Q: What does DFT (LDA) give for cubic ZrNbAl4 (F-43m) (+0.5% (001) biaxial strain)?
A: The near-Fermi-level density of states (DOS, window half-width ≈ 0.2 eV) is 0.392 states/eV per atom.

Task: estimate the DFT (r2SCAN) result for YRhNiB2C (I-4m2).
Answer: near-Fermi-level density of states (DOS, window half-width ≈ 0.2 eV) 0.195 states/eV per atom, free-carrier plasma energy averaged over all directions 3.706 eV, in-plane Drude plasma frequency 3.549 eV, ωp ∥ c 4.002 eV, direction-averaged ρλ 21.51 10⁻¹⁶ Ω m² and (ρλ)_ab 23.02 10⁻¹⁶ Ω m²

Task: estimate the OFR2 result for orthorhombic Ti2TaMo3 (Cmmm) (ε_[100] = +1%, uniaxial).
Answer: near-Fermi-level density of states (DOS, window half-width ≈ 0.2 eV) 1.482 states/eV per atom, E(ε) − E(0) 0.410 meV/atom and uniaxial stress (+ tensile, − compressive) 0.796 GPa

Q: What does DFT (LDA) give for TiCo5 (Cmmm)?
A: The near-Fermi-level density of states (DOS, window half-width ≈ 0.2 eV) is 1.125 states/eV per atom, the spin polarization ratio near the Fermi energy is -40.75 % and the largest atomic spin magnetic moment is 1.256 μB.

Q: What does PBEsol+SOC give for cubic CdLu3N (Pm-3m)?
A: The near-Fermi-level density of states (DOS, window half-width ≈ 0.2 eV) is 0.815 states/eV per atom.

Task: estimate the DFT (LDA) result for C16 Zr2Ni (I4/mcm).
Answer: near-Fermi-level density of states (DOS, window half-width ≈ 0.2 eV) 0.994 states/eV per atom

Task: estimate the hybrid DFT (HSE06) result for tetragonal ZrPdIn2 (P4/mmm).
Answer: near-Fermi-level density of states (DOS, window half-width ≈ 0.2 eV) 0.345 states/eV per atom and average band velocity magnitude at EF 7.153 10⁵ m/s

Task: estimate the DFT (r2SCAN) result for Zr3Te (Pm-3n).
Answer: near-Fermi-level density of states (DOS, window half-width ≈ 0.2 eV) 1.199 states/eV per atom, G_VRH 27.89 GPa, aggregate Young's modulus Y (VRH) 76.83 GPa, elastic stiffness c11 190.5 GPa, elastic stiffness c12 61.09 GPa and elastic stiffness c44 14.60 GPa

Q: What does DFT (r2SCAN) give for orthorhombic V4CN3 (Cmm2) (at the lattice parameters of Ta4CN3)?
A: The near-Fermi-level density of states (DOS, window half-width ≈ 0.2 eV) is 0.754 states/eV per atom.

Task: estimate the HSEsol result for orthorhombic CdZrZnSn (Pmmm).
Answer: near-Fermi-level density of states (DOS, window half-width ≈ 0.2 eV) 0.263 states/eV per atom and average band velocity magnitude at EF 8.055 10⁵ m/s

Q: What does OFR2 give for tetragonal Zr2AgIn (P4/mmm)?
A: The near-Fermi-level density of states (DOS, window half-width ≈ 0.2 eV) is 0.807 states/eV per atom and the average band velocity magnitude at EF is 3.556 10⁵ m/s.

Q: What does WC give for Os4Al3Si (P4/mmm)?
A: The near-Fermi-level density of states (DOS, window half-width ≈ 0.2 eV) is 0.569 states/eV per atom.

Q: What does hybrid DFT (HSE06) give for tetragonal AgCuIn (I4mm) (-4.5% (100) biaxial strain)?
A: The near-Fermi-level density of states (DOS, window half-width ≈ 0.2 eV) is 0.223 states/eV per atom, the average band velocity magnitude at EF is 13.43 10⁵ m/s, the E(ε) − E(0) is 14.96 meV/atom and the mean in-plane stress (negative in compression) is -2.474 GPa.

Q: What does optB86b-vdW give for tetragonal BaHfRuAs2 (I-4m2)?
A: The near-Fermi-level density of states (DOS, window half-width ≈ 0.2 eV) is 0.538 states/eV per atom.

Q: What does hybrid DFT (HSE06) give for hexagonal CaZnGe (P63/mmc)?
A: The near-Fermi-level density of states (DOS, window half-width ≈ 0.2 eV) is 0.106 states/eV per atom.

Task: estimate the DFT-PBEsol result for orthorhombic GeMo3C3Sn (Amm2).
Answer: near-Fermi-level density of states (DOS, window half-width ≈ 0.2 eV) 0.387 states/eV per atom

Q: What does HSE12s give for tetragonal YCuZnAl2 (I4mm)?
A: The near-Fermi-level density of states (DOS, window half-width ≈ 0.2 eV) is 0.345 states/eV per atom.

Task: estimate the MS1 result for BaRh2O6 (P-31m) (remark: doubtful: the average over energy may be far from the value at the Fermi level itself, and can even change the other way).
Answer: near-Fermi-level density of states (DOS, window half-width ≈ 0.2 eV) 0.337 states/eV per atom

Task: estimate the DFT-PBEsol result for In4NAs3 (Pmm2) (on the lattice of In4NP3).
Answer: near-Fermi-level density of states (DOS, window half-width ≈ 0.2 eV) 0.048 states/eV per atom

Task: estimate the hybrid DFT (HSE06) result for trigonal Ta4Zr2C3 (P31m) (at the lattice parameters of Ta4Nb2C3).
Answer: near-Fermi-level density of states (DOS, window half-width ≈ 0.2 eV) 0.536 states/eV per atom

Q: What does optB88-vdW give for cubic BaWF6 (Fm-3m) (remark: doubtful: the average over energy may be far from the value at the Fermi level itself, and can even change the other way)?
A: The near-Fermi-level density of states (DOS, window half-width ≈ 0.2 eV) is 1.942 states/eV per atom.

Q: What does hybrid DFT (HSE06) give for CsKAl2Pb2 (P4mm) (remark: doubtful)?
A: The near-Fermi-level density of states (DOS, window half-width ≈ 0.2 eV) is 0.110 states/eV per atom.

Task: estimate the DFT (r2SCAN) result for tetragonal TaCu2Ga3 (P4/mmm).
Answer: near-Fermi-level density of states (DOS, window half-width ≈ 0.2 eV) 0.389 states/eV per atom, free-carrier plasma energy averaged over all directions 5.538 eV, in-plane Drude plasma frequency 5.552 eV, ωp ∥ c 5.510 eV, direction-averaged ρλ 11.55 10⁻¹⁶ Ω m² and (ρλ)_ab 11.71 10⁻¹⁶ Ω m²

Q: What does DFT (LDA) give for orthorhombic CuPtSn8 (C222)?
A: The near-Fermi-level density of states (DOS, window half-width ≈ 0.2 eV) is 0.395 states/eV per atom.

Q: What does WC give for monoclinic Sc2Te3 (C2/c) (under 2 GPa)?
A: The near-Fermi-level density of states (DOS, window half-width ≈ 0.2 eV) is 0.069 states/eV per atom.

Q: What does WC give for Ag2LaCu (F-43m)?
A: The near-Fermi-level density of states (DOS, window half-width ≈ 0.2 eV) is 0.611 states/eV per atom and the average band velocity magnitude at EF is 4.645 10⁵ m/s.

Task: estimate the DFT-PBEsol result for Ag9Cu (P4/mmm).
Answer: near-Fermi-level density of states (DOS, window half-width ≈ 0.2 eV) 0.256 states/eV per atom, G_VRH 38.06 GPa, aggregate Young's modulus Y (VRH) 103.5 GPa, elastic stiffness c11 188.6 GPa, elastic stiffness c12 74.33 GPa and elastic stiffness c13 108.1 GPa

Q: What does DFT (r2SCAN) give for Heusler YAg2In?
A: The near-Fermi-level density of states (DOS, window half-width ≈ 0.2 eV) is 0.326 states/eV per atom, the average band velocity magnitude at EF is 7.681 10⁵ m/s, the free-carrier plasma energy averaged over all directions is 4.857 eV and the direction-averaged ρλ is 16.55 10⁻¹⁶ Ω m².

Q: What does DFT (LDA) give for tetragonal Nb5WSn2 (P-4m2)?
A: The near-Fermi-level density of states (DOS, window half-width ≈ 0.2 eV) is 1.091 states/eV per atom.

Task: estimate the r2SCAN+SOC result for cubic ScMnRhPt (F-43m).
Answer: near-Fermi-level density of states (DOS, window half-width ≈ 0.2 eV) 0.338 states/eV per atom, largest atomic spin magnetic moment 4.110 μB and maximum magnitude of the site-projected orbital moment 0.045 μB

Task: estimate the DFT (LDA) result for A15 Ta3Sn (ε_[111] = -1.5%, uniaxial).
Answer: near-Fermi-level density of states (DOS, window half-width ≈ 0.2 eV) 1.105 states/eV per atom

Task: estimate the WC result for cubic Nb3Ru (Fm-3m).
Answer: near-Fermi-level density of states (DOS, window half-width ≈ 0.2 eV) 0.533 states/eV per atom, average band velocity magnitude at EF 5.439 10⁵ m/s and E − E(P4/mmm) 4.83 meV/atom